crystal  system  functional  remark  result
bcc W(110)/CsCl-type NiAl(110) interface  lower crystal first, 6:4 ratio of surface cells, max. strain 2.2%, 16° between close-packed directions of adjacent crystals  r²SCAN  an idealized interface  σ<sub>Bader</sub>(W, bottom) -2.0 e/nm²; net Bader charge per area of the upper NiAl 2.0 e/nm²
bcc W(110) / one sheet of graphene / fcc Cu(111) junction  from the bottom layer upward, supercells of 7:9:9 surface cells, maximum applied strain 2.6%, layer-to-layer rotations of 6° then 0° in the close-packed rows, zigzag rows for the sheet  r²SCAN+rVV10  an idealized interface  σ<sub>Bader</sub>(W, bottom) 4.0 e/nm²; net Bader charge per area of the graphene -4.6 e/nm²; top Cu net Bader charge per unit interface area 0.7 e/nm²
bcc W(110) / 3 atomic planes of Ta-terminated rock-salt TaN(111) / fcc Cu(111) junction  stacking sequence from the bottom, 10:9:12 surface-cell match, coherency strain at most 4.1%, relative azimuthal rotation of close-packed rows between neighbours 0° then 29°  r²SCAN  an idealized interface  σ<sub>Bader</sub>(W, bottom) -2.8 e/nm²; net Bader charge per unit area of the TaN 6.8 e/nm²; top Cu net Bader charge per unit interface area -4.0 e/nm²
the bcc W(110) / 2 atomic planes of bcc Ta(110) / bcc W(110) junction  listed from the bottom up, strained by up to 2.7%, close-packed rows parallel  r²SCAN  an idealized interface  σ<sub>Bader</sub>(W, bottom) -3.1 e/nm²; Bader net charge per nm² of interface, Ta 6.3 e/nm²; top W net Bader charge per unit interface area -3.1 e/nm²
(110) bcc W/(0001) C40 NbSi<sub>2</sub> stack  lower crystal first, 11:4 ratio of surface cells, max. strain 2.1%, 11° between close-packed directions of adjacent crystals  r²SCAN  an idealized interface  σ<sub>Bader</sub>(W, bottom) 0.4 e/nm²; net Bader charge per area of the upper NbSi<sub>2</sub> -0.4 e/nm²
bcc W(110) / one sheet of 2H-MoS2 / bcc W(110) junction  from the bottom layer upward, supercells of 6:5:6 surface cells, maximum applied strain 1.2%, layer-to-layer rotations of 19° then 19° in the close-packed rows, zigzag rows for the sheet  r²SCAN+rVV10  an idealized interface  σ<sub>Bader</sub>(W, bottom) 4.1 e/nm²; net Bader charge per area of the 2H-MoS2 -8.2 e/nm²; top W net Bader charge per unit interface area 4.1 e/nm²
bcc W(110) / Si-terminated fluorite CoSi2(111) junction  lower crystal first, 12:7 ratio of surface cells, max. strain 1.4%, 24° between close-packed directions of adjacent crystals  r²SCAN  an idealized interface  σ<sub>Bader</sub>(W, bottom) 2.0 e/nm²; net Bader charge per area of the upper CoSi<sub>2</sub> -2.0 e/nm²
the bcc W(110) / 4 atomic planes of W2N (fcc metal with ordered N in half of its octahedral holes)(001) / bcc W(110) junction  listed from the bottom up, matched at 8:3:8 surface cells, strained by up to 3%, each crystal's close-packed rows turned from the last one's by 8° then 8°  r²SCAN  an idealized interface; a layer is distorted or partly rebuilt; a lower structure may exist  σ<sub>Bader</sub>(W, bottom) 2.2 e/nm²; net Bader charge per unit area of the W<sub>2</sub>N -3.8 e/nm²; top W net Bader charge per unit interface area 1.6 e/nm²